Computed values

crystal & space group & case & theory & result \\
\hline
tetragonal indium chromium oxide (In2CrO6) & I-42m & - & GGA-PBEsol & median energy of the optical transitions 5.198 eV \\
orthorhombic Cr3CN & Cmcm & - & GGA-PBEsol & lowest optical phonon at the zone centre (negative if imaginary) 117.7 cm⁻¹ \\
ordered Hf0.5Zr0.5S2 & - & freestanding sheet & r²SCAN & electron affinity 5.16 eV \\
hexagonal intermetallic Zr3PdAu2Zn3 & P-62m & (10-10) facet, 19.3 Å film & GGA-PBEsol & surface energy 1.98 J/m2 \\